First-principles data

Compound	Symmetry	System	Method	Energy relative to the P63/m structure [meV/atom]
β-Si3N4	P6_3/m	P63 before optimization	GGA-PBE	0.00